Computed values

DFT (PBEsol) gives a nanosheet of CoTeI an ionization energy of 4.8 eV. HLE16 gives the rhombohedral CsIF6(11-20) surface in R-3 (8.1 Å thick) an ionization energy of 10.1 eV. HSE12 predicts that the orthorhombic Cu3GeO4(110) surface in Pmn2_1 (8.3 Å thick) has an ionization energy of 5.8 eV. r2SCAN+D4 predicts that the tetragonal Li2O(001) surface in P4_2/mnm (18.4 Å thick) has an ionization energy of 5.1 eV. r2SCAN meta-GGA gives the tetragonal Tl2ZnSnSe4(100) surface in I-42m (4.0 Å thick) an ionization energy of 5.7 eV. r2SCAN+D3(BJ) predicts that a sheet of Ga2TeSe in P3m1 (1 layer) (remark: doubtful) has an ionization energy of 5.3 eV. HISS predicts that the orthorhombic NiSeO3(100) surface in Pnma (11.7 Å thick) (remark: not the ground state) has an ionization energy of 8.3 eV. r2SCAN+D3(BJ) gives a nanosheet of monoclinic CdSbO2F in P2_1/m (1 ML) an ionization energy of 6.4 eV. DFT (PBEsol) predicts that the monoclinic Rb4Au2O(010) surface in C2/m (6.5 Å thick) has an ionization energy of 3.1 eV. r2SCAN meta-GGA gives a nanosheet of monoclinic Tl2HfSe3 in P2_1/m (1 ML) an ionization energy of 4.2 eV. DFT (PBEsol) predicts that the orthorhombic CdHg4STe4(100) surface in Imm2 (4.5 Å thick) has an ionization energy of 5.2 eV. DFT-LDA predicts that the tetragonal YBiV2O8(100) surface in I-4m2 (3.6 Å thick) has an ionization energy of 7.4 eV. r2SCAN meta-GGA predicts that the monoclinic Mg2CdZnS4(010) surface in Cm (9.9 Å thick) has an ionization energy of 6.5 eV. DFT (PBEsol) predicts that the (100) surface of Mg2Zn3Te5 in I-4m2 (4.4 Å film) has an ionization energy of 5.6 eV. r2SCAN meta-GGA gives the arsenopyrite-type FeAsSe(010) surface (5.8 Å thick) an ionization energy of 4.9 eV. r2SCAN meta-GGA predicts that the orthorhombic TlPS3(110) surface in Immm (15.4 Å thick) has an ionization energy of 5.9 eV. DFT (PBEsol) gives the orthorhombic In2Ga3As3Sb2(100) surface in Imm2 (8.5 Å thick) an ionization energy of 4.7 eV. r2SCAN+D3(BJ) predicts that the orthorhombic Mg2CdZn2Se5(100) surface in Imm2 (4.1 Å thick) has an ionization energy of 6.3 eV. HSE06 hybrid DFT predicts that the trigonal Cs2ThI6(10-10) surface in P-3m1 (7.2 Å thick) has an ionization energy of 6.3 eV. SCAN+rVV10 predicts that a nanosheet of InGa3Se4 (remark: doubtful) has an ionization energy of 6.1 eV. HSE06+D3(BJ) predicts that a sheet of Au2BrI in P42cm (2 layers) (remark: doubtful) has an ionization energy of 4.9 eV. HSE06 hybrid DFT gives a nanosheet of trigonal MnPd2O6 in P-31m (1 ML) an ionization energy of 9.3 eV. DFT (PBEsol) gives the monoclinic PbSnSTe(110) surface in P2_1/m (11.0 Å thick) an ionization energy of 4.4 eV. HSE12 predicts that neutral V_Sn in a sheet of Sn3S4Se2 (36-atom supercell) (remark: doubtful) has an ionization energy of 6.6 eV.